(10-10)-oriented AlPd2Sr surface [R-3m], d_slab = 10.0 Å; PET-OMat-S (machine-learned potential); surface energy: 1.04 J/m2
Yb2InGe2 [P4/mbm]; PBEsol (remark: doubtful: two programs disagree under PBEsol); density of states within about 0.4 eV of the Fermi level: 4.496 states/eV per atom
S3Se2Sn3Te [Cm], ultrathin sheet, layer number N = 1; HSE12s+SOC (remark: doubtful); ionization energy: 6.01 eV
HgKTeTl [F-43m]; r2SCAN; mean electron mass: 0.34 m_e
(100)-oriented Cs2SnTe4Zn surface [I-42m], d_slab = 13.5 Å; LDA (remark: doubtful: it includes the strain energy of another functional's geometry); surface energy: 0.23 J/m2
Tl2RuCl2Br4 [C2/m], (110) surface, 11.3 Å film; r2SCAN; mean distance to the nearest neighbour: 2.618 Å; distance between the film's outermost nuclei: 8.880 Å; shortest distance between two atoms: 2.291 Å
CoNb3 [Pm-3n]; BEEF-vdW; volume: 16.4 Å³/atom
Pd2NiTe6 [P-31m], (10-10) surface, 11.9 Å film; HSE06; work function: 4.71 eV
(10-10)-oriented BPt surface [P-3m1], d_slab = 10.6 Å; PBEsol; surface energy: 1.80 J/m2
CuAlTe2 [I-42d], Hf substituting for Al, 25% Hf; LAK; calculated widest gap near the Fermi level: 0.516 eV; calculated gap between filled and empty levels: 0.298 eV; vs observed: undoped CuAlTe2 (chalcopyrite, I-42d): band gap = 2.06 eV (300 K)
Bi3SbSe8 [P1]; r²SCAN+D3(BJ); energy of formation: -0.30 eV/atom
PbRb2S4Th [P2/m], neutral Pb_Th, supercell size: 32 atoms; LDA (remark: doubtful); net spin moment of the cell: 0.002 μB
(110)-oriented CTaZr surface [C2/m], d_slab = 6.1 Å; PBEsol; surface energy: 2.96 J/m2
ZrMoO4 [Cmmm], neutral Mo vacancy, 24-atom cell; HSE06; density of states within about 0.4 eV of the Fermi level: 0.007 states/eV per atom; net spin moment of the cell: 2 μB; largest spin moment on one atom: 1.256 μB
TiRu2Ge [Fm-3m], (110) surface, 10.6 Å film; WC; work function: 4.43 eV
Sr2Zn3As2O2 [I4/mmm], (100) surface, 4.1 Å film; r2SCAN; surface energy: 0.89 J/m2